DFT results

Cd2Sr3Sb4 in C2/m by DFT-r2SCAN -> ρ 5.62 g/cm3, formation energy with respect to competing phases 6 meV per atom, E_coh 2.86 eV atom⁻¹, density of states at the Fermi level 0.13 per eV per atom
Be2GeSiP4 in I-4 by DFT-r2SCAN -> ρ 2.95 g/cm3, formation energy with respect to competing phases 0 meV per atom, E_coh 4.11 eV atom⁻¹
MgZnSeS in P3m1 by r2SCAN+rVV10 -> ρ 3.69 g/cm3, formation energy with respect to competing phases 39 meV per atom, E_coh 3.54 eV atom⁻¹
Nb5Te in Cmmm by DFT-r2SCAN -> ρ 8.86 g/cm3, formation energy with respect to competing phases 75 meV per atom, E_coh 5.84 eV atom⁻¹, density of states at the Fermi level 0.62 per eV per atom